Calculated properties

Q: What does r2SCAN-L give for Cr5Ga2C3 (R-3m)?
A: The density of states within about 0.2 eV of the Fermi energy is 1.030 states/eV per atom.

Task: estimate the DFT (LDA) result for V5Si (Cmmm) (+2% biaxial strain in the (001) plane).
Answer: density of states within about 0.2 eV of the Fermi energy 0.989 states/eV per atom

Task: estimate the DFT-r2SCAN result for Ca2W2N5 (C2/m).
Answer: density of states within about 0.2 eV of the Fermi energy 0.175 states/eV per atom

Task: estimate the DFT-r2SCAN result for hcp copper (P6_3/mmc).
Answer: density of states within about 0.2 eV of the Fermi energy 0.309 states/eV per atom, average Fermi velocity 10.44 10⁵ m/s, G_VRH 53.59 GPa, isotropic Young's modulus in the Voigt–Reuss–Hill (VRH) scheme 144.7 GPa, C11 235.8 GPa and C12 141.7 GPa
In the lab, Cu (Fm-3m) shows a shear modulus of 45 GPa (291 K) and a Young's modulus of 123 GPa (approximate value).